compound	symmetry	theory	result
SrIrCoB₂	I4̄m2	vdW-DF3-opt2	theoretical band gap 0.0 eV
Ti₂RuMoC₄	P2/m	GGA-PBEsol	bulk modulus 314 GPa